Computed values

Task: estimate the LDA result for Sc4ZrO (C2/c).
Answer: spin-fluctuation repulsion parameter μₛ 0.58